Calculated properties

Compound; Symmetry; Case; Functional; Remark; Workfunction [eV]; observed
HfNbO₄ (1 0 0) surface; Pmmn; 5.4 Å film; PW91; -; 3.43; -
MoCo2B4; Immm; (001) surface, 18.5 Å film; r²SCAN; -; 5.06; -
ordered Ta₀.₅Nb₀.₅P (1 0 0) surface; Imm2; 8.3 Å film; GGA-PBE; -; 4.35; -
wolfram (W); Pm3̄n; (0 0 1) slab, 5.7 Å film; GGA-PBE; -; 3.77; W (Im-3m): work function 4.52 eV (single crystal, (001) face, Richardson plot, extrapolated to 0 K, thermionic emission)
Au; -; (111) film, about 12 Å thick, with Pd for the outermost Au; GGA-PBE; -; 5.15; -
ScHf₄N₅ (0 0 1) surface; I4/m; 4.5 Å film; GGA-PBE; -; 2.82; -
Co₃Al₈ (1 0 0) surface; C2/m; 8.0 Å film; LDA; -; 4.07; -
HfVTe₄; P2/m; 2D sheet, 1 layer; PBE+D3(BJ); -; 4.80; -
TaMoS₄; -; 2D sheet; r²SCAN; -; 6.13; -
HfZrSi2; Pmc21; (010) surface, 15.9 Å film; BLYP; -; 3.19; -
MnFe (1 1 0) surface; P4/mmm; 3.4 Å film; GGA-PBE; doubtful; 3.82; -
ordered W₀.₆Mo₀.₄Si₂ (0 1 0) surface; Fmmm; 7.9 Å film; AM05; -; 4.42; -
nickel monoboride (NiB); -; thin (001)-oriented layer, about 9 Å thick, with Al for the outermost B; revPBE; -; 3.97; -
Na₃Sn; -; thin (100)-oriented layer, about 10 Å thick, with La for the outermost Na; GGA-PBEsol; -; 2.87; -
CsY; -; thin (101̄0)-oriented layer, about 8 Å thick; r²SCAN; -; 2.27; -
trigonal tellurium (0001) surface; -; 4.0 Å film; HSE06; -; 4.30; Te (hexagonal, P3121): work function 4.95 eV